r²SCAN on HSE06 geometries predicts that Mo_Al in aluminum nitride (charge 0, spin 1/2, about Cs symmetry, nucleus: N with 3 Al at 1.87 Å and 1 Mo at 2.22 Å, 2.22 Å from the atom with the most spin) (remark: the ground state is unsure; in a test radical the isotropic part was over 25% off the all-electron value) has a ¹⁴N isotropic hyperfine coupling constant of -0.84 MHz and a ¹⁴N dipolar HFCC A_dip (A∥ = A_iso + 2A_dip) of 1.35 MHz.